DFT results

r2SCAN+D3(BJ) gives Ba2As (Fm-3m) a ΔE_f of -1.12 eV per atom.
DFT (PBEsol) predicts that RbBiOTe (R3m) has a ΔE_f of -0.83 eV per atom.
PET-OMat-S (machine-learned potential) predicts that Rh5Al3 (Cmmm) has a ΔE_f of -0.74 eV per atom.
hybrid DFT (HSE06) predicts that HfIn2 (P4/mmm) has a ΔE_f of -0.12 eV per atom.
PET-OMat-S (machine-learned potential) predicts that Hf5Cr (P4/mmm) has a ΔE_f of 0.12 eV per atom.
vdW-DF-cx gives Ba4AgZn (P4/mmm) a ΔE_f of -0.16 eV per atom.
r2SCAN+rVV10 predicts that Ba2SnO4 (Fddd) has a ΔE_f of -2.53 eV per atom.
DFT (PBEsol) gives PbSn5Se6 (C2/m) a ΔE_f of -0.46 eV per atom.
TM gives Sc3Pt2Zn (P4/mmm) a ΔE_f of -0.89 eV per atom.
vdW-DF predicts that AlB2-type MnB2 (P6/mmm) (remark: doubtful: it includes the strain energy of another functional's geometry) has a ΔE_f of -0.29 eV per atom. Measurements on it find a formation enthalpy of -94.2 kJ/mol (298 K).
DFT (PBEsol) gives Sr2CuSi (Amm2) a ΔE_f of -0.27 eV per atom.
SevenNet-0 (machine-learned potential) gives K2PtTe2 (Cmc21) a ΔE_f of -0.83 eV per atom.